First-principles data

r2SCAN meta-GGA run on AlInTe₂ in R3̄m finished: density = 5.730 g/cm³, mean distance to the nearest neighbour = 2.968 Å, lattice constant a = 4.141 Å
r2SCAN meta-GGA run on HfTi3C3Si in R3m finished: density = 6.528 g/cm³, mean distance to the nearest neighbour = 2.216 Å, lattice constant a = 3.141 Å, lattice constant c = 34.49 Å, mean distance from the Ti site to its first shell of neighbours = 2.157 Å
r2SCAN meta-GGA run on CdO₈Zn₇ in P3m1 finished: density = 5.848 g/cm³, mean distance to the nearest neighbour = 1.986 Å, lattice constant a = 6.583 Å, lattice constant c = 5.282 Å, mean distance from the Cd site to its 4 nearest neighbours = 2.175 Å
r2SCAN meta-GGA run on AgAu₂Sn₄ in R3̄m finished: density = 9.639 g/cm³, mean distance to the nearest neighbour = 2.827 Å, lattice constant a = 4.549 Å, lattice constant c = 28.16 Å, mean distance from the Au site to its 8 nearest neighbours = 2.877 Å
r2SCAN meta-GGA run on BaIn₄P₂ in C2/m finished: density = 5.790 g/cm³, mean distance to the nearest neighbour = 2.785 Å, lattice constant a = 11.69 Å, lattice constant b = 3.902 Å, lattice constant c = 9.220 Å, β of the conventional cell = 116.1 °
DFT (PBEsol) run on Au₅Ir in Cmmm finished: density = 19.79 g/cm³, mean distance to the nearest neighbour = 2.805 Å, lattice constant a = 4.134 Å, lattice constant b = 12.02 Å, lattice constant c = 3.974 Å, mean distance from the Au site to its 12 nearest neighbours = 2.859 Å
DFT (PBEsol) run on Co₂Mn₈PdPt in C2/m (remark: doubtful) finished: density = 10.24 g/cm³, mean distance to the nearest neighbour = 2.524 Å, lattice constant a = 7.159 Å, lattice constant b = 7.130 Å, lattice constant c = 5.742 Å, β of the conventional cell = 108.2 °
DFT (PBEsol) run on Be₃Cd₃SeTe₅ in P3m1 finished: density = 5.561 g/cm³, mean distance to the nearest neighbour = 2.505 Å, lattice constant a = 4.193 Å, lattice constant c = 21.20 Å, mean distance from the Cd site to its 4 nearest neighbours = 2.719 Å
DFT (PBEsol) run on AuLuPd₄ in F4̄3m finished: density = 13.27 g/cm³, mean distance to the nearest neighbour = 2.748 Å, lattice constant a = 7.364 Å, mean distance from the Lu site to its 16 nearest neighbours = 3.087 Å
r2SCAN meta-GGA run on Ga₂Y₃Zn in I4/mmm, I4/mmm order with 67% unlike pairs finished: density = 5.778 g/cm³, mean distance to the nearest neighbour = 3.077 Å, lattice constant a = 5.026 Å, lattice constant c = 21.46 Å
r2SCAN meta-GGA run on Ge₃La₄N₂SnY₄ in Amm2 finished: density = 5.933 g/cm³, mean distance to the nearest neighbour = 2.697 Å, lattice constant a = 6.613 Å, lattice constant b = 6.613 Å, lattice constant c = 16.33 Å, mean distance from the N site to its 4 nearest neighbours = 2.338 Å
r2SCAN meta-GGA run on AuGaSe₄Zn₂ in I4̄2m finished: density = 6.275 g/cm³, mean distance to the nearest neighbour = 2.453 Å, lattice constant a = 5.790 Å, lattice constant c = 11.26 Å, mean distance from the Zn site to its 4 nearest neighbours = 2.465 Å
DFT (PBEsol) run on Al₂FeMn₃V₂ in Fmmm (remark: doubtful) finished: density = 6.695 g/cm³, mean distance to the nearest neighbour = 2.467 Å, lattice constant a = 5.827 Å, lattice constant b = 7.966 Å, lattice constant c = 8.047 Å, mean distance from the V site to its 12 nearest neighbours = 2.594 Å
r2SCAN meta-GGA run on C₂N₂VW₃ in P3m1 finished: density = 13.68 g/cm³, mean distance to the nearest neighbour = 2.142 Å, lattice constant a = 2.855 Å, lattice constant c = 11.26 Å, mean distance from the V site to its 6 nearest neighbours = 2.116 Å
r2SCAN meta-GGA run on AlGaIn₆N₆P₂ in Cm finished: density = 5.897 g/cm³, mean distance to the nearest neighbour = 2.103 Å, lattice constant a = 11.64 Å, lattice constant b = 7.084 Å, lattice constant c = 8.440 Å, β of the conventional cell = 131.1 °
r2SCAN meta-GGA run on MgN₂Sc₆Zn in R32 finished: density = 3.634 g/cm³, mean distance to the nearest neighbour = 2.391 Å, lattice constant a = 6.300 Å, lattice constant c = 15.45 Å, mean distance from the Mg site to its 3 nearest neighbours = 3.052 Å
r²SCAN+D3(BJ) run on C₆H₆Te₆ in P2₁/c finished: density = 4.166 g/cm³, mean distance to the nearest neighbour = 1.436 Å, lattice constant a = 9.243 Å, lattice constant b = 6.665 Å, lattice constant c = 11.32 Å, β of the conventional cell = 105.3 °
r2SCAN meta-GGA run on Ag₃BiSe₄ in Pc finished: density = 6.259 g/cm³, mean distance to the nearest neighbour = 2.590 Å, lattice constant a = 7.462 Å, lattice constant b = 8.735 Å, lattice constant c = 7.380 Å, β of the conventional cell = 110.6 °
r2SCAN meta-GGA run on CuMg₇O₈ in R3̄m finished: density = 4.056 g/cm³, mean distance to the nearest neighbour = 2.095 Å, lattice constant a = 2.970 Å, lattice constant c = 58.14 Å, mean distance from the Cu site to its 6 nearest neighbours = 2.125 Å
DFT (PBEsol) run on Cu2FeSiSe4 in Pmn21 (remark: not the ground state) finished: density = 5.339 g/cm³, mean distance to the nearest neighbour = 2.340 Å, lattice constant a = 7.705 Å, lattice constant b = 6.655 Å, lattice constant c = 6.392 Å, mean distance from the Fe site to its 4 nearest neighbours = 2.398 Å
r2SCAN meta-GGA run on Hf₃Zn₅ in Pmmm finished: density = 10.64 g/cm³, mean distance to the nearest neighbour = 2.788 Å, lattice constant a = 3.824 Å, lattice constant b = 4.191 Å, lattice constant c = 8.393 Å, mean distance from the Zn site to its 12 nearest neighbours = 2.872 Å
HSE06 hybrid DFT run on Mg2ZnHgTe4 in Aem2 finished: density = 5.214 g/cm³, mean distance to the nearest neighbour = 2.734 Å, lattice constant a = 9.057 Å, lattice constant b = 9.027 Å, lattice constant c = 12.85 Å
r2SCAN meta-GGA run on In3Al3As2Sb4 in P3m1 finished: density = 4.888 g/cm³, mean distance to the nearest neighbour = 2.637 Å, lattice constant a = 4.385 Å, lattice constant c = 21.68 Å, mean distance from the In site to its 4 nearest neighbours = 2.723 Å
r²SCAN+D3(BJ) run on NbReSe₄ in Pm finished: density = 7.920 g/cm³, mean distance to the nearest neighbour = 2.523 Å, lattice constant a = 5.762 Å, lattice constant b = 3.329 Å, lattice constant c = 6.795 Å, β of the conventional cell = 106.9 °